Calculated properties

| Crystal | Case | Theory | Remark | Result |
|---|---|---|---|---|
| O-deficient site (V_O) with added H close to the a-SiO2/a-InGaZnO4 interface | depth in a-SiO2 = 0.3 Å, relative to interface 1 | TASK | one site in one model; the passivant doesn't stay bonded at the defect; its depth differs with its charge; the same calculation in HSE06 missed its lab check | Fermi level above the amorphous InGaZnO4 VBM at which charge states +3 and +1 have equal formation energy 1.15 eV |
| hydrogen interstitial near the heterointerface of an amorphous Al2O3 film on amorphous InGaZnO4 | distance to interface 2 = 0.4 Å, in a-InGaZnO4, CN(O) = 1 at q = +1, CN(In) = 1 at q = -1 | HISS | one site in one model; one charge is only metastable; the glass itself may hold the carrier; its depth differs with its charge; the same calculation in HSE06 missed its lab check | Fermi level above the amorphous InGaZnO4 VBM at which charge states +1 and -1 have equal formation energy 4.12 eV |